{"formula": "Si3N4 (amorphous, surface NH2: 4.3 nm⁻², surface NH: 4.3 nm⁻²)", "case": "etch step (*N)Si(OH)3 + H2O(g) → *NH + Si(OH)4(g) (H2O breaking the last Si-N back bond; once the site has reacted with 2 H2O), Si site with initial Si-O bond lengths of 1.63, 1.64 and 1.64 Å and Si-N of 1.71 Å, cleavage of the 1.71 Å bond, 1.16 nm² surface cell", "xc": "rev-vdW-DF2//r²SCAN+rVV10", "remark": "not checked against measurements; its edge-sharing tetrahedra may be unusually reactive; one patch of a glass that a learned potential made; one site of one small amorphous model; the surface is metastable, as it has a lower form", "ΣE(isolated products) − ΣE(isolated reactants) [eV]": 0.57, "final-state energy relative to the separated reactants (products still adsorbed) [eV]": -0.05, "desorption energy E_des of the volatile product [eV]": 0.63}
{"formula": "pristine wurtzite ZnO(10-10)", "case": "reaction InMe2* → InMe* + Me* (further dissociation; following InMe3 → InMe2* + Me*; the grafted In is bonded to two O of the surface), 1.34 nm² surface cell", "xc": "HSE06-D3(BJ)//r²SCAN+rVV10", "remark": "not checked against measurements", "reaction energy, E(products) − E(reactants) [eV]": 0.87, "best-site reaction energy to the product, among the sites sampled [eV]": 0.79}